MACE-MPA-0 (machine-learned potential) run on triclinic In2Al3Sb5 in P1, neutral indium-on-aluminum antisite defect (site 1 of 3), 30-site supercell, all Δμ = 0 relative to the elemental phases finished: defect formation enthalpy ΔH_f = 0.06 eV
PET-OMat-S (machine-learned potential) run on tetragonal PbGeSi14 in P-42m, neutral germanium self-interstitial, 32-site supercell, all Δμ = 0 relative to the elemental phases finished: defect formation enthalpy ΔH_f = 2.76 eV
PET-MAD-S 1.6 (machine-learned potential) run on monoclinic Si7Ge in Cm, neutral germanium-on-silicon antisite defect (site 7 of 7), Si-rich limit, 32-atom supercell finished: defect formation enthalpy ΔH_f = -0.13 eV
r²SCAN run on rhombohedral Hf2CO in R-3m, neutral interstitial nitrogen atom, 28-site supercell, all Δμ = 0 relative to the elemental phases (remark: doubtful: it includes the strain energy of another functional's geometry) finished: defect formation enthalpy ΔH_f = -1.49 eV